Formula & Case & Theory & Remark & Result \\
\hline
the aqueous cleavage of the Si-Si bond of Si(SiH3)(OH)2-SiH3 (a cluster model of silicon) by water (helped by F⁻) & 3 further explicit waters, etchant at 1 mol/L, associative path & ωB97M-V/C-PCM//B3LYP-D4 & this method missed its lab check & ΔG$_{RC}$ relative to isolated reactants (T = 25 °C) 5.6 kJ mol⁻¹; relative Gibbs energy of TS1 (Si-O bond forming and H transfer, 25 °C, separated reactants taken as zero) 65.9 kJ mol⁻¹; ΔG of the first intermediate (adduct) vs. separated reactants at 25 °C 55.2 kJ mol⁻¹; G(TS2) − G(separated reactants) for the Si–Si bond-breaking step at 25 °C 53.8 kJ mol⁻¹; ΔG of the second intermediate vs. separated reactants (bond broken, new group bound to the center, 25 °C) 33.6 kJ mol⁻¹; ΔG‡ of TS3 (step with 2 H transfers) with respect to the separated reactants at 25 °C 35.5 kJ mol⁻¹ \\
F⁻-mediated aqueous Si–N bond hydrolysis in the Si(OH)$_{3}$-NH$_{2}$ cluster model of SiN_x & associative attack at 1 molar etchant, with 3 more water molecules included explicitly & r2SCAN-D4/SMD//B3LYP-D4 & this method missed its lab check & ΔG$_{RC}$ relative to isolated reactants (T = 25 °C) 1.0 kJ mol⁻¹; ΔG$_{TS1}$ relative to the sum of the isolated reactants (Si–O bond making, T = 25 °C) 43.2 kJ mol⁻¹; free energy ΔG of the reaction intermediate referenced to infinitely separated reactants (adduct, 25 °C) 37.7 kJ mol⁻¹; relative Gibbs energy of TS2 (Si-N cleavage and H transfer, 25 °C, separated reactants = 0) 49.2 kJ mol⁻¹; G(product complex) − G(separated reactants) at 25 °C -50.1 kJ mol⁻¹ \\
aqueous Si-O scission with H$_{3}$PO$_{4}$ as the etching species (Si(OH)$_{2}$F-OSi(OH)$_{3}$ cluster for SiO$_{2}$) & associative attack at 1 molar etchant, with 3 more water molecules included explicitly & r2SCAN-D4/SMD//B3LYP-D4 & this method missed its lab check & ΔG$_{RC}$ relative to isolated reactants (T = 25 °C) 0.3 kJ mol⁻¹; ΔG$_{TS1}$ relative to the sum of the isolated reactants (Si–O bond making, T = 25 °C) 26.9 kJ mol⁻¹; ΔG of the first intermediate (adduct) vs. separated reactants at 25 °C 19.1 kJ mol⁻¹; G(TS2) − G(separated reactants) for H transfer at 25 °C 40.4 kJ mol⁻¹; G$_{rel}$ of intermediate 2 (adduct, 25 °C, reference: reactants at infinite separation) 39.8 kJ mol⁻¹; G$_{rel}$ of the 3rd TS (Si-O bond-breaking step, T = 25 °C, zero at isolated reactants) 46.5 kJ mol⁻¹ \\
the aqueous oxidation of the Si-H bond of Si(AsH2)(SiH3)(OH)-H (a cluster model of silicon with arsenic) by peracetic acid & 3 further explicit waters, etchant at 1 mol/L, one-step oxidation & ωB97M-V/C-PCM//B3LYP-D4 & this method missed its lab check & ΔG$_{RC}$ relative to isolated reactants (T = 25 °C) 26.4 kJ mol⁻¹; Gibbs energy of the transition state relative to the separated reactants (Si-O forms, H-O forms, Si-H breaks, O-O breaks and H transfer, 25 °C) 126.8 kJ/mol; G(product complex) − G(separated reactants) at 25 °C -422.5 kJ mol⁻¹ \\
aqueous-phase Si–H bond breaking induced by OH⁻ in the Si(GeH$_{3}$)$_{2}$F–H cluster representing SiGe & associative attack at 1 molar etchant, with 3 more water molecules included explicitly & r2SCAN-D4/SMD//B3LYP-D4 & this method missed its lab check & ΔG$_{RC}$ relative to isolated reactants (T = 25 °C) 37.3 kJ mol⁻¹; free energy ΔG of the reaction intermediate referenced to infinitely separated reactants (adduct, 25 °C) -24.0 kJ mol⁻¹; G$_{TS2}$ − ΣG(isolated reactants) at 25 °C (cleavage of the Si–H bond accompanied by 2 H transfers) 18.1 kJ mol⁻¹; G(product complex) − G(separated reactants) at 25 °C -100.2 kJ mol⁻¹ \\
Si–Si cleavage in SiH$_{3}$-SiH$_{3}$ (Si cluster model, etching species: HF, solvent: water) & associative attack at 1 molar etchant, with 3 more water molecules included explicitly & ωB97M-V/C-PCM//B3LYP-D4 & this method missed its lab check & ΔG$_{RC}$ relative to isolated reactants (T = 25 °C) 33.3 kJ mol⁻¹; free energy ΔG of the reaction intermediate referenced to infinitely separated reactants (adduct, 25 °C) 96.9 kJ mol⁻¹; TS2 free energy relative to the sum of the isolated reactants (Si-Si breaking, transfer of 2 H, T = 25 °C) 120.0 kJ mol⁻¹; G(product complex) − G(separated reactants) at 25 °C -61.9 kJ mol⁻¹ \\
aqueous oxidation of the Si-Si bond of Si(OSiH3)(SiH3)(OH)-SiH3 (a cluster model of silicon with oxygen) by H2O2 & extra explicit H2O: 3, etchant: 1 mol/L, reaction type: multistep oxidation & LC-ωPBE-D3(BJ)/SMD//B3LYP-D4 & this method missed its lab check & ΔG$_{RC}$ relative to isolated reactants (T = 25 °C) 23.5 kJ mol⁻¹; free energy of TS1 with respect to the isolated reactants at 25 °C (Si–O formation with 3 H transfers) 77.6 kJ mol⁻¹; free energy ΔG of the reaction intermediate referenced to infinitely separated reactants (adduct, 25 °C) 69.6 kJ mol⁻¹; ΔG(TS2) vs. separated reactants (Si–O forming, Si–Si and O–O breaking, 3 H transfers, 25 °C) 115.3 kJ mol⁻¹; G(product complex) − G(separated reactants) at 25 °C -516.9 kJ mol⁻¹ \\
cleavage of the Ga–O bond by aqueous HF$_{2}$⁻ in the GaF$_{2}$(H$_{2}$O)-OGa(OH)$_{2}$(H$_{2}$O) cluster model of Ga$_{2}$O$_{3}$ & with 3 extra explicit water molecules and 1 M etchant, route where the new group first attaches to the metal & ωB97M-V/SMD//B3LYP-D4 & this method missed its lab check; includes the metal's uptake of water; the metal may hold too few waters; forms with a further bridge, which can be much lower, were left out & ΔG$_{RC}$ relative to isolated reactants (T = 25 °C) -3.3 kJ mol⁻¹; relative Gibbs energy of TS1 (Ga-F bond forming and H transfer, 25 °C, separated reactants taken as zero) -0.1 kJ mol⁻¹; Gibbs free energy of the first intermediate (bond intact, new non-water ligand on the metal) relative to the separated reactants at 25 °C -35.6 kJ mol⁻¹; Gibbs free energy change ΔG on going from the separated reactants to the second TS (Ga–F bond formation) at 25 °C -16.6 kJ mol⁻¹; Gibbs free energy of the second intermediate (bond intact, new non-water ligand on the metal) relative to the separated reactants at 25 °C -59.2 kJ mol⁻¹; G$_{rel}$ of the 3rd TS (Ga-O bond-breaking step, T = 25 °C, zero at isolated reactants) -25.1 kJ mol⁻¹ \\
the aqueous cleavage of the Si-N bond of Si(NH2)2F-NHSiH3 (a cluster model of silicon nitride) by acid hydrolysis with H3O⁺ & 6 further explicit waters, etchant at 1 mol/L, associative path & r2SCAN-D4/SMD//B3LYP-D4 & this method missed its lab check & ΔG$_{RC}$ relative to isolated reactants (T = 25 °C) -1.1 kJ mol⁻¹; ΔG$_{TS1}$ relative to the sum of the isolated reactants (Si–O bond making, T = 25 °C) 13.5 kJ mol⁻¹; ΔG of the first intermediate (adduct) vs. separated reactants at 25 °C -26.2 kJ mol⁻¹; G$_{rel}$ of intermediate 2 (adduct, 25 °C, reference: reactants at infinite separation) -32.1 kJ mol⁻¹; ΔG‡ of TS3 (step with 2 H transfers) with respect to the separated reactants at 25 °C -38.4 kJ mol⁻¹; G(INT3, adduct) − G(separated reactants) at 25 °C -66.4 kJ mol⁻¹ \\
Si–N bond-breaking reaction of water, assisted by H$_{3}$PO$_{4}$, with the Si(OH)-NH corner unit of a silicon nitride model cage (Si$_{4}$(NH)$_{6}$, remaining corners bearing H) in aqueous medium & associative attack at 1 molar etchant, with 3 more water molecules included explicitly & PBE0-D3(BJ)/SMD//B3LYP-D4 & this method missed its lab check & ΔG$_{RC}$ relative to isolated reactants (T = 25 °C) -26.0 kJ mol⁻¹; ΔG$_{TS1}$ relative to the sum of the isolated reactants (Si–O bond making, T = 25 °C) 4.1 kJ mol⁻¹; ΔG of the first intermediate (adduct) vs. separated reactants at 25 °C -39.6 kJ mol⁻¹; G(TS2) − G(separated reactants) for H transfer at 25 °C -20.3 kJ mol⁻¹; G$_{rel}$ of intermediate 2 (adduct, 25 °C, reference: reactants at infinite separation) -44.0 kJ mol⁻¹; TS3 free energy referenced to the free reactants (Si-O bond making, 25 °C) 10.2 kJ mol⁻¹ \\
aqueous Mo-O scission with HBr as the etching species (MoO$_{2}$(OH)-OMoO$_{2}$OH cluster for MoO$_{3}$) & with 3 extra waters treated explicitly, 1 mol L⁻¹ preassembled etchant, metal first coordinates the incoming group & r2SCAN-D4/SMD//B3LYP-D4 & this method missed its lab check; includes the metal's uptake of water; the metal may hold too few waters; forms with a further bridge, which can be much lower, were left out & ΔG$_{RC}$ relative to isolated reactants (T = 25 °C) -5.7 kJ mol⁻¹; ΔG$_{TS1}$ relative to the sum of the isolated reactants (Mo–Br bond making, T = 25 °C) 18.3 kJ mol⁻¹; relative free energy of the pre-cleavage intermediate carrying a new non-aqua ligand on the metal (25 °C, sum of isolated reactants set to zero) 12.5 kJ mol⁻¹; G(product complex) − G(separated reactants) at 25 °C 15.0 kJ mol⁻¹ \\
the aqueous cleavage of the Si-O bond of Si(CH3)2(OH)-OSi(OH)3 (a cluster model of a low-k organosilicate) by water & 3 further explicit waters, in pure water, associative path & LC-ωPBE-D3(BJ)/SMD//B3LYP-D4 & this method missed its lab check & ΔG$_{RC}$ relative to isolated reactants (T = 25 °C) 6.9 kJ mol⁻¹; ΔG of the first intermediate (adduct) vs. separated reactants at 25 °C 121.9 kJ mol⁻¹; G$_{rel}$ of intermediate 2 (adduct, 25 °C, reference: reactants at infinite separation) 111.9 kJ mol⁻¹; ΔG(separated reactants → TS3, 25 °C) for Si–O cleavage coupled with 3 H transfers 130.2 kJ mol⁻¹; G(product complex) − G(separated reactants) at 25 °C 21.9 kJ mol⁻¹ \\
aqueous cleavage of the Si-O bond of Si(OH)2-O in the ring Si(OH)2O(SiH2O)4 (a cluster model of SiO2) by F⁻ & associative attack at 1 molar etchant, with 3 more water molecules included explicitly & r2SCAN-D4/SMD//B3LYP-D4 & this method missed its lab check & ΔG$_{RC}$ relative to isolated reactants (T = 25 °C) -0.3 kJ mol⁻¹; ΔG$_{TS1}$ relative to the sum of the isolated reactants (Si–F bond making, T = 25 °C) 15.9 kJ mol⁻¹; free energy ΔG of the reaction intermediate referenced to infinitely separated reactants (adduct, 25 °C) 11.4 kJ mol⁻¹; G$_{rel}$(TS2) at 25 °C (Si–O bond rupture, isolated reactants = 0) 45.9 kJ mol⁻¹; G(product complex) − G(separated reactants) at 25 °C 13.8 kJ mol⁻¹ \\
Si-O bond-breaking reaction between the SiON model cluster Si(NH$_{2}$)$_{3}$-OSiH$_{3}$ and water in aqueous solution & in neat water with 3 additional explicit waters, associative route & ωB97M-V/SMD//B3LYP-D4 & this method missed its lab check & ΔG$_{RC}$ relative to isolated reactants (T = 25 °C) 12.6 kJ mol⁻¹; relative Gibbs energy of TS1 (Si-O bond forming and H transfer, 25 °C, separated reactants taken as zero) 72.2 kJ mol⁻¹; ΔG of the first intermediate (adduct) vs. separated reactants at 25 °C 71.4 kJ mol⁻¹; G$_{rel}$ of intermediate 2 (adduct, 25 °C, reference: reactants at infinite separation) -9.3 kJ mol⁻¹; Gibbs free energy change at 25 °C from the isolated reactants to the third transition state (transfer of hydrogen) 16.4 kJ mol⁻¹; G(INT3, adduct) − G(separated reactants) at 25 °C -3.2 kJ mol⁻¹ \\
Si–Cl bond cleavage in SiH$_{3}$-Cl by F⁻ in aqueous solution & associative attack at 1 molar etchant, with 3 more water molecules included explicitly & r2SCAN-D4/SMD//B3LYP-D4 & this method missed its lab check & ΔG$_{RC}$ relative to isolated reactants (T = 25 °C) 28.7 kJ mol⁻¹; free energy ΔG of the reaction intermediate referenced to infinitely separated reactants (adduct, 25 °C) -26.1 kJ mol⁻¹; G(product complex) − G(separated reactants) at 25 °C -36.4 kJ mol⁻¹ \\
the aqueous cleavage of the Ge-O bond of Ge(OH)3-OGe(OH)3 (a cluster model of GeO2) by water & 3 further explicit waters, in pure water, associative path & PBE0-D3(BJ)/SMD//B3LYP-D4 & this method missed its lab check & ΔG$_{RC}$ relative to isolated reactants (T = 25 °C) -4.2 kJ mol⁻¹; ΔG of the first intermediate (adduct) vs. separated reactants at 25 °C 30.8 kJ mol⁻¹; G$_{rel}$ of intermediate 2 (adduct, 25 °C, reference: reactants at infinite separation) 44.8 kJ mol⁻¹; G(INT3, adduct) − G(separated reactants) at 25 °C 31.9 kJ mol⁻¹; TS4 Gibbs energy ΔG referenced to the separate reactants at 25 °C (Ge–O bond rupture) 32.9 kJ mol⁻¹; G(product complex) − G(separated reactants) at 25 °C 3.9 kJ mol⁻¹ \\